## Li2BaSe2 (I4/mmm)
PBEsol+D3 results
volume: 22.0 Å³ per atom

## PdPtH6 (No. 148), (10-10)-plane biaxial strain: -0.8%
SevenNet-l3i5 (machine-learned potential) results
volume: 8.6 Å³ per atom